Calculated properties

* monoclinic ZrO2 (P21/c), Ni on Zr's site, net spin 2 μB at charge -2 and 1 μB at charge -3: HISS (remark: this method missed its lab check) (2-/3-) defect level above the top of the valence band 5.82 eV, (2-/3-) defect level below the bottom of the conduction band 0.32 eV
* a-In-Zn-O (cation ratio In:Zn = 1:5), Zn atom (neighbours O at 1.95, 1.96, 2.05, 2.12 and 2.45 Å; nearest metal Zn at 2.87 Å; 5.66 Å from the defect) at an O vacancy holding one H (charge 0; as H on metal; the missing O was bonded to 3 In; nearest metals In at 2.1 Å, In at 2.2 Å, In at 2.8 Å, In at 3.5 Å and Zn at 3.6 Å): r²SCAN (remark: a learned potential made the glass; it may ionize in a larger cell; this form is never the stable one in HSE06) spin-up minus spin-down s-electron count in the atomic PAW sphere 0.002 electrons, p-orbital spin population in the atom's PAW sphere 0.002 electrons, d component of the site-projected spin magnetisation (PAW sphere) 0.002 electrons
* clean (111) surface of iridium, band of the Ir-F stretch of F bonded to Ir (one mode per cell) at the reacting site before the step F* + H* → HF (earlier: HF dissociates at a bond to H), cell area 1.0 nm²: r²SCAN+rVV10 (remark: not checked against measurements) out-of-plane IR intensity per cell 19 km/mol
* MgO (Fm-3m), N on O's site next to interstitial H, charge -1, spin 1/2, about Cs symmetry, nucleus: Mg with 1 H at 1.88 Å and 6 O at 2.08 to 2.19 Å, 1.88 Å from the atom with the most spin, mean of 2 alike: HSE (remark: this charge is never the stable one; the isotropic part lacks core polarization) ²⁵Mg Fermi contact term a_iso 2.56 MHz, axial component b of the ²⁵Mg hyperfine tensor (A∥ = A_iso + 2b) -0.68 MHz
* Ir at the Σ3 (111)[1-10] symmetric tilt grain boundary in fcc Cu, most stable site, one solute atom per 0.66 nm²: r²SCAN nearest Cu neighbour distance from the Ir solute 2.56 Å, q_Bader of the Ir solute -0.67 e, iridium solute atomic volume from Voronoi analysis 11.9 Å^3
* HfO2 (hafnium oxide) (Pca2_1), Vac_O-La_Hf pair, charge-state-specific ground-state geometry: HSE (remark: not checked against measurements) variation in defect formation energy with Fermi level at the top of the valence band, charge state +1, isotropic volume change of -1.5% 173 meV, variation in defect formation energy with Fermi level at the top of the valence band, charge state +1, isotropic volume change of +1.5% -184 meV, ΔE_form (-2% biaxial strain, (001) plane, q = +1, EF at VBM) 225 meV, ΔE_form (+2% biaxial strain, (001) plane, q = +1, EF at VBM) -281 meV, ΔEf (q = +1, EF = E_VBM) at -1% strain under uniaxial stress along [100] 74 meV, ΔEf (q = +1, EF = E_VBM) at +1% strain under uniaxial stress along [100] -78 meV
* single Si atom on free-standing monolayer 1H-WS2 with two S vacancies, one per face, as close together as possible: RPBE-D3(0) on r²SCAN+rVV10 geometries (remark: r2SCAN+rVV10 missed the one such barrier measured; bonds of the sheet break open; partly strain, at r2SCAN+rVV10's lattice constant) penetration barrier through the sheet from the landing site 2.92 eV, saddle-point energy for passage through the sheet relative to the isolated atom -0.61 eV, energy relative to an adatom on the pristine sheet, at the transition state for passing through 0.80 eV
* amorphous multicomponent oxide with In, Ga and Zn cations in a mole ratio of 1:3:2, O atom (bonded to 1 Ga and 2 Zn; 3.74 Å from the defect) at an O vacancy (charge +2; the missing O was bonded to 2 Ga and 1 Zn; nearest metals Ga at 1.9 Å, Zn at 2.6 Å, Ga at 2.6 Å, Ga at 3.3 Å and Zn at 3.4 Å): HSE06 on r²SCAN geometries (remark: such values missed their lab check; a learned potential made the glass) ¹⁷O quadrupolar coupling constant C_Q 5.12 MHz
* adsorbate-free rutile-type TiO2(110), ordered monolayer of the thiol C11H24OS (R-SH → RS* + H*, R = 11-hydroxyundecyl, H* on a surface anion): rev-vdW-DF2 (remark: not checked against measurements; sensitive to the slab's thickness; a small difference, which magnifies errors; at one density or more, not every molecule is bonded to the surface; at one density or more, protons moved, so the layer isn't quite the equation's product) ΔE per added molecule (3.49 → 5.23 molecules/nm², ΔE < 0 favorable) -1.1 eV
* β-Si3N4 (P63/m), Pd on Si's site, charge -2, spin 1, about Cs symmetry, nucleus: Si with 4 N at 1.66 to 1.75 Å, 3.19 Å from the atom with the most spin, mean of 2 alike: PBEsol on HSE06 geometries (remark: the isotropic part lacks core polarization) ²⁹Si Fermi contact term 3.17 MHz, axial spin-dipolar term b of the ²⁹Si A-tensor (A∥ = a_iso + 2b) -0.73 MHz
* product complex of the gas-phase protolysis InCp + PH3 → In(PH2) + CpH, multiplicity = 1: ωB97X-D3(BJ) entropy relative to the separated reactants at 298 K and 1 bar -108.9 J/(mol K), net Hirshfeld charge on the first reactant moiety 0.23 e
* interstitial O near the interface of orthorhombic Hf0.5Zr0.5O2(100) on amorphous SiO2, 0.8 Å into the amorphous SiO2 from interface 2, bonded to 1 O + 1 Si at charge +2, bonded to 1 Hf + 2 Si at charge -2: HISS (remark: one site in one model; a metastable level in HSE06; not converged with the cell's size; the same calculation in HSE06 missed its lab check) (-1/-2) charge transition level above the VBM of orthorhombic Hf0.5Zr0.5O2 2.84 eV
* migration of the complex of substitutional Ge and a vacancy on Ni sites along the Σ3 (111) symmetric tilt grain boundary about [1-10] in CsCl-structured NiAl: r²SCAN (remark: not checked against measurements; a path might leave an antisite behind; a lower path may exist) [1-10] migration barrier 2.40 eV, [11-2] migration barrier 2.40 eV, lowest-direction migration energy relative to bulk -0.46 eV, migration barrier in the easiest direction minus the bulk's, plus the segregation energy -1.81 eV
* Si0.5Ge0.5(100) with every Si–Ge dimer saturated by OH (on Si) and H (on Ge), adjacent dimers in a row oppositely oriented, surface Ge atom (bonded to H and 2 Ge, and to C of the adsorbate; 1.4 Å below the adsorbate-free surface's top heavy atom) beside reacted CO (inserted into a surface Ge-Si bond), adsorbed at an areal density of 0.82/nm²: PBEsol ΔSCF on r²SCAN+rVV10 geometries (remark: one random arrangement of the alloy; a 3p hole stands in for the 3d one; other products may be lower) binding energy Eb of the germanium 3d5/2 level with respect to the vacuum level of the surface without adsorbates (calibrated to one measured line) 33.64 eV, Ge 3d5/2 chemical shift referenced to the substrate's own Ge 3d5/2 line 0.27 eV
* amorphous Ga-Zn oxide (Ga:Zn = 1:2), Ga atom (with a share of the trapped electrons; neighbours O at 1.84, 1.88 and 2.14 Å; nearest metal Ga at 2.56 Å; 1.49 Å from the defect) at an O vacancy holding one H (charge -1; as H on metal; the missing O was bonded to 3 Ga; nearest metals Ga at 1.5 Å, Ga at 1.9 Å, Ga at 2.0 Å, Zn at 2.5 Å and Zn at 3.4 Å): LAK ΔSCF on r²SCAN geometries (remark: not checked against measurements; a learned potential made the glass; it may ionize in a larger cell; metals trap two of the electrons, and in HSE06 such forms are almost never as stable as charge +1; without the cell's charged background, about 0.2 eV higher per unit of positive charge) Ga 2p core-level binding energy shift relative to the Ga average in the defect-free film -1.08 eV
* Ruddlesden-Popper phase Sr5Ti4O13 with 1 Zr substituted for Ti in a cell of 2 formula units, stress-free, space group C2, the ideal Ruddlesden-Popper cell's axes a ≤ b, single domain at 0 K and fixed strain: r²SCAN+rVV10 with PBEsol's Born charges and ε∞ (remark: this method missed its lab check; a very soft mode makes the permittivity uncertain along one axis; functionals disagree on whether it's polar) smallest principal component of the static permittivity tensor 56.5, intermediate principal static relative permittivity 620, highest principal value of the static permittivity tensor 740
* single Cl atom on free-standing monolayer 1H-MoS2 with two S vacancies, one per face, as close together as possible, at the transition state for permeation: HSE06-D3(BJ) on r²SCAN+rVV10 geometries (remark: bonds of the sheet break open) total magnetic moment μ_tot (spin contribution) 1 μ_B, size of the largest atomic magnetic moment antiparallel to the main moment, integrated over its PAW sphere 0.99 μ_B, largest per-atom magnetic moment, absolute size within its PAW sphere 1.05 μ_B, computed E_gap(Γ) for a sheet supercell of 79 atoms 1.36 eV
* the gas-phase ligand exchange Sc(Me-amd)Cp2 + SiH3N(CH3)2 → Sc(N(CH3)2)Cp2 + SiH3N(C(CH3)(NCH3))(CH3), Me-amd: N,N'-dimethylacetamidinate: ωB97X-D3(BJ) Sc–N bond distance (reacting bond, first reactant) 2.18 Å, Mayer bond order of the first reactant's reacting scandium–nitrogen bond 1.16, atomic charge of Sc in the first reactant from Hirshfeld population analysis 0.42 e, Si–N interatomic distance for the bond undergoing reaction in the second reactant 1.72 Å, Mayer bond order in reactant 2 of the Si–N bond involved in the reaction 1.11, charge on the silicon centre in the second reactant by Hirshfeld partitioning 0.34 e
* Zr(C2H5)Cl3* splitting into ZrCl3* and C2H5* on the (110) facet of D0₂₃-ZrAl3, Al-terminated: harmonic transition-state theory on RPBE//rev-vdW-DF2 log10 kf(200 °C) in s⁻¹ 9.7, log10 kf(300 °C) in s⁻¹ 10.5, log10 kf(400 °C) in s⁻¹ 11.1, base-10 logarithm of the per-site reverse rate constant in s⁻¹ at 300 °C and unit coverages 10.4
* 2H-aluminum nitride, Vac_Al-Ge_Al pair, charge +1, spin 3/2, about Cs symmetry, nucleus: N with 3 Al at 1.88 to 1.89 Å, with the most spin, mean of 2 alike: PBEsol on HSE06 geometries ¹⁴N Fermi contact hyperfine constant 6.99 MHz, dipolar hyperfine coupling T of ¹⁴N (A∥ = A_iso + 2T) 10.4 MHz, ¹⁴N quadrupole coupling constant e²qQ/h 4.57 MHz, ∫(ρ↑ − ρ↓) dV over the atom's Voronoi cell 0.707 electrons
* P_Si associated with H near the interface between SiO2 and Si(001), model 3, Si side of interface 1, d = 7.7 Å: HISS (remark: one site in one model; a metastable level in HSE06; the passivant doesn't stay bonded at the defect; the same calculation in HSE06 missed its lab check) defect level (+1/0) above EV of silicon 0.38 eV
* gas-phase reaction e + SiCl3(OAc) → SiCl3 + OAc⁺ + 2e with rearrangement of the cation: CCSD(T)//ωB97X-D3(BJ) (remark: not checked against measurements) reaction threshold energy from thermochemistry at 0 K 12.75 eV
* aqueous oxidation of the Ge-Si bond of Ge(OH)2-Si on an edge of a ten-atom cage cut from silicon and capped with H, as on a (100) face, with Si elsewhere (a cluster model of SiGe) by HO2⁻, extra explicit H2O: 3, etchant: 1 mol/L, reaction type: multistep oxidation: LC-ωPBE-D3(BJ)/SMD//B3LYP-D4 (remark: this method missed its lab check; ωB97M-V's barriers for Ge and SiGe are far above those from measured etch rates) effective activation Gibbs energy at 25 °C (maximum rise above the lowest preceding minimum, reactants included) 57.1 kJ mol⁻¹, log10 of the Eyring rate constant per bond (s⁻¹) at 25 °C and 1 M etchant 2.8
* zinc blende gallium phosphide (F-43m), Pt_Ga, charge-state-specific ground-state geometry: r²SCAN (remark: the spin is unsure; not checked against measurements) relaxation volume in charge state 0 -1.3 Å^3, dE_f/dε for biaxial strain in the (001) plane, tension positive, q = 0 8 meV/%, slope of defect formation energy vs. axial tensile strain, uniaxial stress in the [110] direction, q = 0 4 meV/%